Calculated properties

| compound | space group | case | functional | remark | result |
|---|---|---|---|---|---|
| Ru | P6₃/mmc | W_Ru-C_i pair, supercell with 96 lattice sites | r²SCAN | not checked against measurements; may not be converged with the k-mesh; only an order of magnitude, with no vibrational entropy | base-10 logarithm of the mass-action constant for pair formation at 100 °C (dilute solution, concentrations per host atom) 2.7; base-10 logarithm of the mass-action constant for pair formation at 400 °C (dilute solution, concentrations per host atom) 2.0 |
| zircon-type ZrSiO₄ | - | Al-F pair (Al_Si–F_O), charge -1, spin 1/2, about Cs symmetry, nucleus: Al with 3 O at 1.70 to 1.71 Å and 1 F at 1.74 Å, part of the defect, 3.86 Å from the atom with the most spin | DD-PBE0 on HSE06 geometries | the sign means little, as η is near 1 | ²⁷Al nuclear quadrupole coupling constant (NQCC) 14.8 MHz |
| non-crystalline Ga-Zn oxide of metal composition Ga:Zn = 2:1 | - | O atom (neighbours Ga at 1.84 Å (which has 5 O), Ga at 1.86 Å (4 O), Ga at 1.96 Å (3 O); 2.85 Å from the defect) at an O vacancy (charge 0; the missing O was bonded to 3 Ga; nearest metals Ga at 1.5 Å, Ga at 1.9 Å, Ga at 2.2 Å, Ga at 3.1 Å and Zn at 3.4 Å) | r2SCAN with a full core hole | such values missed their lab check; a learned potential made the glass; includes a lasting rearrangement of the glass | chemical shift of the O K absorption edge onset vs. the same atom with the defect absent -0.82 eV; centre-of-gravity shift of the O K-edge absorption spectrum with respect to the same atom in the defect-free cell -0.07 eV |
| rutile SnO₂ | - | In-Sb pair (In_Sn–Sb_Sn), charge +1, spin 1/2, about Cs symmetry, nucleus: Sn with 6 O at 1.99 to 2.15 Å, 2.15 Å from the atom with the most spin | PBEsol on HSE06 geometries | - | atomic spin population (Voronoi partitioning) -0.005 electrons |
| amorphous La2Si2O7 | - | reaction Si-O + CH3OH → Si-OCH3 + H-O of one molecule with one Si-O bond, at one 1.66 Å bond picked as typical, with the attacked Si bonded to 4 O, and the leaving O to 2 Si at an angle of 118° to the bond, at the transition state | r2SCAN+rVV10 | a learned potential made the glass; other bonds change too | Bader charge on the attacked Si atom 3.21 e; AIM charge on the departing oxygen atom -1.56 e; QTAIM charge of the molecule's O atom -1.28 e; atoms-in-molecules (AIM) net charge of the transferred hydrogen 0.65 e |
| monoclinic Ga₂O₃ | - | C-vacancy pair (C_O–V_O), 3-fold Ga-coordinated O site (mean distance 1.91 Å) and 4-fold Ga-coordinated O site (mean distance 2.01 Å), total magnetic moment 1 μB for q = +1 and 0 μB for q = 0, metastable configuration for q = +1 | DD-r2SCAN | one charge is never the lowest (negative U); the host also self-traps holes; such values missed their lab check | PL band width W(0 K) for hole capture by the 0 state 0.53 eV |
| Hf₂Si₂O₅N₂ (amorphous) | - | reaction Si-O + HCl → Si-Cl + H-O of one molecule with one Si-O bond, site selected for a low-energy activated complex, Si–O distance 1.61 Å, first shell of 3 O and 1 N for the attacked Si and 2 Si for the leaving O, Si–O–Si = 176° | PBE0-D3(BJ) on r2SCAN+rVV10 geometries | a learned potential made the glass | computed HOMO–LUMO gap at Γ of the initial molecule-free cell 4.96 eV; computed cell bandgap at the Γ point with the molecule adjacent, prior to reaction 4.98 eV |
| adsorbate-free Cu(100) | - | O atom (bonded to C, and to Cu of the surface) of intact adsorbed acetic acid, adsorbed at an areal density of 0.99/nm² | r2SCAN+rVV10 | - | O–C bond length 1.23 angstrom; interatomic distance of the O-Cu bond (adsorbate to substrate) 2.06 angstrom; height h above the top non-H atom of the adsorbate-free slab 2.1 angstrom |
| gas-phase abstraction Ru(C2H5)Cp(CO)2 + O → Ru(C2H4)Cp(CO)2 + OH | - | - | transition-state theory with Eckart tunneling on ωB97M-V//ωB97X-D3(BJ) | not checked against measurements | decadic logarithm of the fraction of reactive collisions in the infinite-pressure limit at 100 °C -3.8; decadic logarithm of the fraction of reactive collisions in the infinite-pressure limit at 200 °C -3.7; decadic logarithm of the fraction of reactive collisions in the infinite-pressure limit at 300 °C -3.6; decadic logarithm of the fraction of reactive collisions in the infinite-pressure limit at 400 °C -3.5 |
| initially bare (100) surface of VN after replacing 3.0 N per nm² with 3 Cl each | - | removal of one surface atom as V(g), in-plane supercell area: 0.67 nm2 | r2SCAN+rVV10 | not checked against measurements; a rebuilt layer, which a real surface needn't reach; an upper bound; its electronic state is in doubt | lowest-energy removal cost among the sites examined, any ligands taken off the surface 6.18 eV |
| reaction Ir(EtCp)(CO)2* + O* → Ir(CO)2* + cyclo[C(CH2CH3)(O)CHCHCHCH]* on Ir(111) precovered with 7.4 O per nm² | - | periodic surface cell of 1.61 square nanometres | harmonic transition-state theory on rev-vdW-DF2 | this method missed its lab check on clean surfaces' barriers; the barrier may be too low, as DFT didn't follow the whole path; DFT didn't follow the whole path; may be too fast, as any rise to the separated fragments isn't counted | log10 of the forward rate coefficient in s⁻¹ per surface site at 200 °C, for unit coverages of the reactants -3.3; log10 of the forward rate coefficient in s⁻¹ per surface site at 300 °C, for unit coverages of the reactants -0.4; log10 of the forward rate coefficient in s⁻¹ per surface site at 400 °C, for unit coverages of the reactants 1.7 |
| one molybdenum atom incorporated substitutionally on the titanium sublattice 1.0 Å beneath the C49-TiSi₂(021) surface terminated by silicon | - | lattice constants in the order a < c < b | RPBE on rescaled rev-vdW-DF2 geometries | the same calculation in rev-vdW-DF2 missed its lab check on pure metals; the real surface would probably be partly covered by its own adatoms | substitution energy of Mo for Ti relative to bulk Mo and bulk Ti 0.59 eV; segregation energy relative to the equivalent site 4.5 Å below the surface (negative if this site is favored) -0.35 eV |
| a free-standing (-201) film of 6 cation layers cut from θ (C2/m) Al2O3 | - | indexed on a 11.8 × 2.9 × 5.6 Å cell, 2×1 cell, with 4 H2O taken up on each face per 41 Å² cell | r2SCAN+rVV10 | not checked against measurements | energy with respect to the bulk α phase (corundum, R-3c) and gas-phase H₂O at 0 K -97.1 meV per cation; energy of the bulk phase the film was cut from, relative to α (corundum, R-3c) 76.9 meV per cation |
| bare Pt(111) | - | Cl atom (bonded to 3 Pt of the surface) of adsorbed atomic Cl, coverage 0.94 per nm² | PBEsol ΔSCF on r2SCAN+rVV10 geometries | not checked against measurements | BE(Cl 2p3/2) + Φ(adsorbate-free surface) − BE(Cl 2p3/2, Cl bonded to H in HCl gas) -2.93 eV |
| bare Al(111) substrate | - | ordered monolayer of the phosphonic acid C12H27O3P (R-PO(OH)2 → RPO3H* + ½ H2, R = dodecyl), grafting density 4.84 molecules/nm², 1 per simulation cell | BEEF-vdW on rev-vdW-DF2 geometries | not checked against measurements | φ (uncoated substrate) 4.32 eV |
| non-crystalline In-Ga oxide of metal composition In:Ga = 2:1 | - | O atom (bonded to 2 In and 1 Ga at 1.90 to 2.21 Å), pristine, quenched model 3 | r2SCAN with semicore states | such values missed their lab check; a learned potential made the glass | NQCC C_Q for ¹⁷O 4.53 MHz |
| bond scission in CH₃CCHC* yielding CH₂CCHC* + H* on Si-terminated HfSi(210) (axes chosen so that b < c < a) | - | - | r2SCAN+rVV10//rev-vdW-DF2 | the same calculation in rev-vdW-DF2 missed its lab check | activation energy from the adsorbed reactant 0.99 eV |
| β-Si₃N₄ (0001) with surface densities of 6.0 nm⁻² for NH₂ and 6.0 nm⁻² for NH | - | N atom (in C2H10N3Si; bonded to H, N and Si) of the adsorbed product of the step N-SiH(NMe2)2* + N2H4 → N-SiH(NMe2)(NHNH2)* + HNMe2 (earlier: SiH(NMe2)3 binds at N-H and loses NMe2 as HNMe2), adsorbed at an areal density of 0.67/nm² | HSE06 ΔSCF on r2SCAN+rVV10 geometries | not checked against measurements; the product may have lower forms | N 1s BE shift (reference: N attached to N and 2 H in N₂H₄ vapor) -2.77 eV |
| scission of Mo(C₆H₆)₂* into Mo(C₆H₆)* and C₆H₆* on Si-terminated MoSi₂ (112) in its tetragonal form, precovered with 19.4 Mo atoms per nm² | - | periodic surface cell of 1.65 square nanometres | harmonic transition-state theory on RPBE//rev-vdW-DF2 | the barrier may be far too high, as the path may not begin at the reactant's lowest pose; the surface itself rearranges; only an estimate, as no saddle converged; may be too fast, as any rise to the separated fragments isn't counted | log10 of the fraction of gas-phase collisions with the surface that lead to reaction at 300 °C 0.0 |
| gaseous Zn(EtCp)2 | - | name: bis(ethylcyclopentadienyl)zinc | G0W0@ωB97X-D3(BJ)//ωB97X-D3(BJ) | not checked against measurements | negative of the energy of occupied level 14 relative to vacuum, counted from the highest, degenerate levels grouped 15.2 eV; negative of the energy of occupied level 15 relative to vacuum, counted from the highest, degenerate levels grouped 15.3 eV; negative of the energy of occupied level 16 relative to vacuum, counted from the highest, degenerate levels grouped 16.0 eV; negative of the energy of occupied level 17 relative to vacuum, counted from the highest, degenerate levels grouped 16.1 eV; negative of the energy of occupied level 18 relative to vacuum, counted from the highest, degenerate levels grouped 16.3 eV; negative of the energy of occupied level 19 relative to vacuum, counted from the highest, degenerate levels grouped 16.4 eV |
| an NbOI2-type monolayer of TaOFCl (F above, Cl below) | - | in a form with no polar shift, on its own relaxed lattice | r2SCAN+rVV10 | not checked against measurements; it has no polar well | E_tot − E_tot(polar) 0.0 meV per 8-atom cell |
| a-InGaZnO₄ | - | Zn atom (neighbours O at 1.83, 1.86 and 1.97 Å; nearest metal Zn at 2.76 Å; 3.94 Å from the defect) at interstitial H (charge +1; as a hydroxyl; nearest metals Zn at 2.6 Å, In at 2.6 Å, Ga at 2.6 Å, In at 2.7 Å and Zn at 2.8 Å) | LAK on r2SCAN geometries | such values missed their lab check; a learned potential made the glass; includes a lasting rearrangement of the glass | ⁶⁷Zn NQCC (C_Q) 52.3 MHz; EFG tensor asymmetry 0.63 |
| O-site N near the a-HfO₂/a-InGaZn₄O₇ interface | - | at a depth of 0.8 Å in amorphous InGaZn₄O₇ from interface 2, with 1 Hf, 1 In and 2 Zn nearest neighbors | r²SCAN | one site in one model; a metastable level in HSE06; the glass itself may hold the carrier; includes a wider rearrangement of the stack; not converged with the cell's size; the same calculation in HSE06 missed its lab check | thermodynamic transition level ε(+3/+2) relative to the valence band maximum of amorphous InGaZn₄O₇ 1.07 eV |
| non-crystalline Ga-Zn oxide of metal composition Ga:Zn = 5:1 | - | O atom (bonded to 3 Ga; 2.92 Å from the defect) at an O vacancy (charge +2; the missing O was bonded to 2 Ga and 2 Zn; nearest metals Ga at 2.2 Å, Ga at 2.4 Å, Zn at 2.5 Å, Zn at 2.8 Å and Ga at 3.4 Å) | LAK on r2SCAN geometries | such values missed their lab check; a learned potential made the glass | NQCC C_Q for ¹⁷O 4.79 MHz |
| a Si vacancy near the interface of SiO2 on 4H-SiC(1-100) | - | 0.2 Å into the 4H-SiC from interface 2, at a site bonded to 3 C + 1 O | HSE | one site in one model | M_tot (spin) for charge state -4 0.00 Bohr magnetons; shortest C···C separation across the vacancy, charge state -4 3.28 angstrom |
| clean rutile GeO₂(110) | - | ordered monolayer of the sulfonic acid C8H18O3S (R-SO3H → RSO3* + H*, R = octyl, H* on a surface anion), grafting density 4.2 molecules/nm², 3 per simulation cell | rev-vdW-DF2 | this kind of calculation missed its lab check; sensitive to the slab's thickness; not every molecule is bonded to the surface | film thickness from the topmost atom of the uncoated substrate to the topmost atom of the monolayer, ignoring hydrogen 9.9 angstrom |
| wurtzite GaN | P63mc | Be on Ga's site next to Mg on Ga's site, net spin 1 μB at charge -1 and 0 μB at charge -2 | r²SCAN | the pair isn't bound at some charges; such values missed their lab check | effective phonon energy ħΩ in charge state -1, along the -1/-2 configuration coordinate 31 meV; structural relaxation energy of the q = -2 state from the atomic positions of the q = -1 state 0.29 eV; Huang–Rhys S of the final charge state -2 after a vertical transition at the geometry of charge state -1 4.6; effective phonon energy ħΩ in charge state -2, along the -1/-2 configuration coordinate 48 meV; 0 K emission peak width (FWHM) for capture of a CBM electron by the -1 charge state 0.36 eV |
| intergranular diffusion of Cu along the Σ5 (310)[001] symmetrical tilt boundary in fcc Rh | - | - | r²SCAN | this method missed its lab check; may depend on the cell's width | E_m(Cu_i) along [001], interstitial or interstitialcy 1.53 eV; E_m(Cu_i) along [1-30], interstitial or interstitialcy 1.00 eV |
| the reaction SiH3Cl* → SiH2Cl* + H* on Si-terminated PtSi(011) (axes b < a < c) precovered with 15.8 Si per nm² | - | 1.58 nm² cell | r2SCAN+rVV10//rev-vdW-DF2 | the same calculation in rev-vdW-DF2 missed its lab check on clean surfaces' barriers; the search may have missed a lower arrangement of the layer; the clean surface was searched harder than the layer | E_TS(covered) − E_TS(clean), both relative to the gas phase 0.27 eV |
| gas-phase PtF₆ + TiCl₄ ligand-exchange product complex before dissociation into PtClF₅ and TiCl₃F | - | spin multiplicity 3 | r2SCAN-D4//ωB97X-D3(BJ) | not checked against measurements; strong spin-orbit coupling is left out | enthalpy relative to the separated reactants at 298 K -187.6 kJ/mol |
| N-terminated rock-salt TaN(111) / C11b MoSi2(110) junction | - | stacking from bottom to top, 7:3 coincidence cell, strain ≤ 2.6%, close-packed rows rotated by 19° from one crystal to the next | r²SCAN | this method missed its lab check; an idealized interface; a layer is distorted or partly rebuilt; counted to the lower form of the bare face | work of adhesion (W_adh) between the lower TaN slab and the upper MoSi₂ slab 1.58 J/m² |
| Ga3AlP4 | P-43m | Pd on Al's site, an ordered alloy | G₀W₀@r2SCAN + r2SCAN relaxation energies | less sure for a partly filled d or f shell; a charge may not be stable; not converged with the cell's size; not checked against measurements | charge-state transition level (2+/+) referenced to the VBM 0.15 eV; charge-state transition level (2-/3-) referenced to the VBM 2.29 eV |